DFT results

At the MACE-MPA-0+D3(BJ) (machine-learned potential) level, Y2BiSbO6 in R3 shows a volume per atom of 16 Å³ per atom.
At the r2SCAN+rVV10 level, a v_Pt^{0} center (next to 2 Al, 2 Mo, 2 Nb and 6 Pt) in NbMo2Pt4Al4 in Cm, no. 8 (33-atom cell, from the pure elements) (remark: doubtful: it includes the strain energy of another functional's geometry) shows an energy of formation of 2.4 eV.
At the optB88-vdW level, La2Al2Se in R-3m, no. 166 shows a density of states within about 0.2 eV of the Fermi energy of 0.442 states/eV per atom.
According to HSEsol, a (101)-oriented surface of Sc3Ru2Pt in P4/mmm, no. 123 (12.2 Å film) (remark: doubtful: it includes the strain energy of another functional's geometry) has an E_surf of 2.4 J/m^2.